A V(Sb)⁰ center in GST-124 (space group R-3m, rhombohedral) (28-atom cell, chemical potentials of the pure elements) was studied in r²SCAN, where its defect formation energy equals 0.37 eV.